| crystal | system | method | remark | result |
|---|---|---|---|---|
| amorphous InGaZnO₄ | O atom (bonded to 1 In, 1 Ga and 1 Zn; to 2 In, 1 Ga and 1 Zn without the defect; 3.05 Å from the defect) at interstitial H (charge -1; as a hydroxyl; nearest metals Zn at 2.3 Å, Zn at 2.5 Å, Zn at 2.6 Å, In at 2.7 Å and Ga at 3.3 Å) | HSE06 on r2SCAN geometries | such values missed their lab check; a learned potential made the glass; it may ionize in a larger cell; metals trap two of the electrons, and in HSE06 such forms are almost never as stable as charge +1 | ¹⁷O quadrupolar coupling constant C_Q 5.38 MHz |
| (223) NiSi₂ surface | fluorite structure, unreconstructed, vicinal to (111), terraces terminated by a complete Si-Ni-Si trilayer, second most stable edge termination in PBEsol at mid-range chemical potentials, lowest-coordinated atom 5-fold Si, Si excess of 1 per period relative to bulk plus terraces | r2SCAN+rVV10 on rescaled PBEsol geometries | not checked against measurements | vacuum work function 4.8 eV |